According to r2SCAN, a substitutional Ag impurity at the Sc site in L12 scandium trialuminide (Pm-3m) (remark: not checked against measurements) has an isotropic elastic dipole (positive for lattice expansion) of 0.2 eV.

According to r2SCAN, substitutional Ni in alpha-elemental tantalum (remark: the same calculation in PBEsol missed its lab check) has an isotropic elastic dipole (positive for lattice expansion) of -9.3 eV.

According to PBEsol, Ti on Mo's site in Mo (Im-3m) (remark: this method missed its lab check) has an isotropic elastic dipole (positive for lattice expansion) of -0.6 eV.

At the r2SCAN level, substitutional Cd in elemental silicon (ground-state structure at each charge state q) (remark: the spin is unsure) shows an elastic dipole P at charge +1, Fermi level at the valence band maximum, with P_ij = P δ_ij (positive for expansion of the host) of 6.5 eV.

According to PBEsol, substitutional Nb in platinum (remark: this method missed its lab check) has an isotropic elastic dipole (positive for lattice expansion) of 2.6 eV.

According to HSE06, interstitial Mg in germanium (ground-state configuration along the migration path) (remark: the same calculation in r2SCAN missed its lab check) has an elastic dipole P at charge +2, Fermi level at the valence band maximum, with P_ij = P δ_ij (positive for expansion of the host) of 8.6 eV.

At the HSE06 level, an O monovacancy in magnesium monoxide (ground-state structure at each charge state q) (remark: not checked against measurements) shows a diagonal component of the isotropic elastic dipole tensor, P_11 = P_22 = P_33 (charge state 0, positive for lattice expansion) of 2.3 eV.

At the r2SCAN level, Sb on Ti's site in rock-salt TiC (Fm-3m) (remark: not checked against measurements) shows an isotropic elastic dipole (positive for lattice expansion) of 9.4 eV.

At the RPBE level, substitutional Hf in aluminium (remark: the same calculation in PBEsol missed its lab check) shows an isotropic elastic dipole (positive for lattice expansion) of 3.2 eV.

According to PBEsol, Cd on Au's site in Au (Fm-3m) (remark: this method missed its lab check) has an isotropic elastic dipole (positive for lattice expansion) of 2.0 eV.

According to r2SCAN, substitutional Sc in metallic silver (remark: the same calculation in PBEsol missed its lab check) has an isotropic elastic dipole (positive for lattice expansion) of 2.1 eV.

According to PBEsol, substitutional Li in copper (remark: this method missed its lab check) has an isotropic elastic dipole (positive for lattice expansion) of 0.3 eV.